{"formula": "CeRuSi3(100) surface", "sg": "I4mm", "case": "8.3 Å thick film", "xc": "r2SCAN", "mean nearest-neighbor separation [Å]": 2.482, "separation of the film's two opposite outermost atomic planes [Å]": 6.360, "separation of the closest pair of atoms [Å]": 2.291}
{"formula": "La2NiGa6(110) surface", "sg": "Fm-3m", "case": "9.4 Å thick film", "xc": "r2SCAN", "mean nearest-neighbor separation [Å]": 2.603, "separation of the film's two opposite outermost atomic planes [Å]": 8.798, "separation of the closest pair of atoms [Å]": 2.291}